elementary step HCHO* + * → CH$_{2}$* + O* on Mo(321)
functional: harmonic transition-state theory on r2SCAN+rVV10//rev-vdW-DF2
remark: the same calculation in rev-vdW-DF2 missed its lab check on barriers
decadic logarithm of the forward rate coefficient in s⁻¹ at 200 °C: 10.8
decadic logarithm of the forward rate coefficient in s⁻¹ at 300 °C: 11.2
decadic logarithm of the forward rate coefficient in s⁻¹ at 400 °C: 11.5
log10 of the reverse rate constant in s⁻¹ at 300 °C, per site at unit coverages: -2.7
log10 of the reaction probability per gas-surface collision at 300 °C: 0.0

elementary step CHCO* + * → CHC* + O* on Ru(0001)
functional: harmonic transition-state theory on RPBE//rev-vdW-DF2
decadic logarithm of the forward rate coefficient in s⁻¹ at 200 °C: -2.1
decadic logarithm of the forward rate coefficient in s⁻¹ at 300 °C: 0.5
decadic logarithm of the forward rate coefficient in s⁻¹ at 400 °C: 2.3
log10 of the reverse rate constant in s⁻¹ at 300 °C, per site at unit coverages: -4.9